First-principles data

[r2SCAN+rVV10] YCuMnTe₃ (Cmcm): magnetization M = 0.83 Bohr magnetons per atom
[r2SCAN+D3(BJ)] Sr₃Ag₂Zn₂P₄ (P3̄m1), Te_P (3-fold site), site fraction 1/12: substitution energy E_sub = 0.62 eV
[r2SCAN meta-GGA] RbCl₂ (I4/mmm): cell volume per atom = 35.3 A^3/atom
[r2SCAN meta-GGA] D03 Fe₃Ge, Cu_Fe (next to 8 Fe), site fraction 1/24: substitution energy E_sub = 0.56 eV
[r2SCAN meta-GGA] NbRhPtZn (I-4m2), neutral Zn-on-Pt antisite, 32-atom cell: mean density of states in a window of roughly ±0.4 eV centred on E_F = 0.449 states/eV per atom
[HSE06 hybrid DFT] Pb2CdS3 (P-3m1), Se substituting for S (next to 3 Cd and 3 Pb), 1 in 27 (remark: doubtful: it includes the strain energy of another functional's geometry): substitution energy E_sub = -0.05 eV
[r2SCAN+SOC] Sc₃BiTe₂(110) (I4/mmm), 11.7 Å thick layer: mean density of states in a window of roughly ±0.2 eV centred on E_F = 0.658 states/eV per atom
[r2SCAN-L] MgHfAs₂ (R3m): mean density of states in a window of roughly ±0.2 eV centred on E_F = 0.201 states/eV per atom, average v_F = 5.416 10⁵ m/s
[CAM-B3LYP] Ag₂AuGaF₆ (C2/m), neutral Oᵢ, simulation box of 30 atoms: computed max. energy gap near E_F = 4.746 eV, computed HOMO-LUMO gap = 4.746 eV, net magnetic moment of the simulation cell (spin only) = 2 μ_B, maximum atom-resolved spin moment = 0.789 μ_B
[r2SCAN meta-GGA] Zr₄NiPtGe₂Si₂ (Cm): mass per unit volume = 8.032 g/cm³, mean nearest-neighbour distance = 2.543 Å, lattice parameter a = 10.19 Å, b = 3.926 Å, lattice parameter c = 9.618 Å, conventional unit cell angle β = 118.2 deg
[GGA-PBEsol] Ba2LaAu (P4mm): mean density of states in a window of roughly ±0.4 eV centred on E_F = 1.310 states/eV per atom
[HSE06 hybrid DFT] CaMg₂Cu₄, (100) thin film, slab thickness of about 13 Å, indexed in the ordered cell, Cu atoms nearest the surface replaced with Li: mean density of states in a window of roughly ±0.2 eV centred on E_F = 0.391 states/eV per atom
[HSE03] Nb₂Mo₃Si₁₀ (Fmmm): computed VBM–CBM gap = 0.00 eV
[HSE06 hybrid DFT] Ga3AlP2Sb2 (Cmm2), neutral Ga vacancy (site 1 of 2), 32-atom cell: computed max. energy gap near E_F = 0.238 eV, computed HOMO-LUMO gap = 0.000 eV
[r2SCAN+rVV10] monoclinic La₂MnNiO₆(010), 10.8 Å thick layer: IP = 5.47 eV
[SOGGA] K4CuAgSb2 (C2/m): polycrystalline longitudinal elastic wave velocity v_l = 2.970 km/s, v_t (polycrystal) = 1.609 km/s, Debye characteristic temperature from elastic data = 168.4 K
[GAM] Y₅Ru₂Ga (Fmmm), Cd_Ga, site fraction 1/4: mean density of states in a window of roughly ±0.4 eV centred on E_F = 0.843 states/eV per atom
[GGA-PBEsol] Ru2ZnAl3 (P4/mmm), Ag substituting for Zn, 1 in 4 (remark: doubtful): mean density of states in a window of roughly ±0.4 eV centred on E_F = 0.326 states/eV per atom
[MACE-MPA-0 (machine-learned potential)] Au5AgGa2 (I4/mcm), Pd substituting for Ag, 1 in 4: substitution energy E_sub = -0.13 eV
[TASK] BaIn₂S₂Se₂ (Cccm), neutral Ba_In, simulation box of 28 atoms: net magnetic moment of the simulation cell (spin only) = 1 μ_B, maximum atom-resolved spin moment = 0.168 μ_B
[OFR2] 2H-TaSe₂ (P6₃/mmc), N_Se, site fraction 1/16 (remark: doubtful: it includes the strain energy of another functional's geometry): substitution energy E_sub = 0.48 eV
[HSE06 hybrid DFT] Rh₂Pt₃(001) (I4/mmm), 9.7 Å thick layer (remark: doubtful: it includes the strain energy of another functional's geometry): surface energy γ = 1.90 J m-2
[r2SCAN meta-GGA] Ta₂Mo₃(110) (P4/mmm), 9.0 Å thick layer (remark: doubtful): mean density of states in a window of roughly ±0.2 eV centred on E_F = 0.664 states/eV per atom
[HISS] Fe₃Co₂Ni(112̄0) (P3m1), 4.9 Å thick layer (remark: not the ground state): work function = 3.99 eV
[WC] CrRu₈ (I4/mmm): computed VBM–CBM gap = 0.00 eV
[HSE06 hybrid DFT] Rb₂Cu₂HfTe₄(010) (C2/m), 8.3 Å thick layer: computed minimum direct energy gap = 1.838 eV
[HSE06 hybrid DFT] RbNaZnS₂ (C2/c), neutral V_S, 30-atom supercell, referenced to the pure elements (remark: doubtful: it includes the strain energy of another functional's geometry): defect formation enthalpy ΔH_f = 3.71 eV
[r2SCAN+D3(BJ)] Al2Se5 (C2/m), sheet, 4 layers: orientationally averaged effective hole mass (harmonic average) = 0.660 m0
[GW (G0W0 from r2SCAN)] Li10CuAgO8 (C2/m): median optical transition energy E_med = 7.355 eV
[HSE06 hybrid DFT] ZrSn₃S₄Se₄ (C2/m), As_S (next to 3 Sn), site fraction 1/8: computed max. energy gap near E_F = 0.439 eV, computed HOMO-LUMO gap = 0.000 eV
[GGA-PBEsol] Sc₃Zn₇Ga₂ (C2/m), Cd_Ga, site fraction 1/6: mean density of states in a window of roughly ±0.4 eV centred on E_F = 0.623 states/eV per atom
[r2SCAN+SOC] SnSi₆CGe₆ (P1), neutral V_Si (site 3 of 6), 28-atom supercell, referenced to the pure elements (remark: doubtful: it includes the strain energy of another functional's geometry): defect formation enthalpy ΔH_f = 1.40 eV